compound & system & method & remark & stable charge with the Fermi level at the VBM of β-Ga2O3 [e] & lowest-formation-energy charge state, E_F at CBM of β-Ga2O3 [e] \\
\hline
Ga vacancy with added H near the interface of amorphous SiO2 on β-Ga2O3(-201) & site 2.5 Å deep in the β-Ga2O3 layer from interface 1 & HISS & one site in one model; shallow levels aren't counted; includes a wider rearrangement of the stack & 2 & -2 \\